DFT results

Crystal, System, Method, Activation barrier from the adsorbed reactant [eV], Reverse activation barrier from the separately adsorbed products [eV], "Energy of the transition state less that on the clean surface, both relative to the gas [eV]"
the reaction NH3* → NH2* + H* on Mo(321) precovered with 3.6 N(CH3)2 per nm², 1.11 nm² cell, RPBE//rev-vdW-DF2, 0.73, 1.88, 0.76